Within DFT-PBEsol, a (100) slab of CaPdPtGe2 (P4/nmm) (thickness t = 6.5 Å) (remark: doubtful) is found to have a density of states within about 0.2 eV of the Fermi level of 0.568 states/eV per atom.
A (001) slab of RhPt2 (I41/amd) (thickness t = 5.8 Å) was studied in HISS, where its density of states within about 0.2 eV of the Fermi level equals 0.993 states/eV per atom.